- first intermediate in the cleavage of the Ge–Sn bond of the GeSn cluster model Ge(OH)₃-SnH₃ by HF₂⁻ in water, 3 further explicit waters, etchant at 1 mol/L, associative path; at this point: adduct: ωB97M-V/SMD//B3LYP-D4 Ge-Sn Wiberg bond order (bond to the leaving group) 0.87, intrinsic atomic orbital charge on the central Ge 1.29 e, intrinsic atomic orbital charge on the leaving Sn 0.50 e, Ge-F Wiberg bond order (new bond) 0.41
- transition state 1 of the GeH₃-SnH₃ + OH⁻ reaction in water (Ge–Sn scission, cluster model of GeSn), 3 further explicit waters, etchant at 1 mol/L, direct path with no adduct; at this point: Ge-O forms and Ge-Sn breaks: ωB97M-V/SMD//B3LYP-D4 Ge-Sn Wiberg bond order (bond to the leaving group) 0.77, intrinsic atomic orbital charge on the central Ge 0.43 e, intrinsic atomic orbital charge on the leaving Sn 0.26 e, Ge-O Wiberg bond order (forming bond) 0.28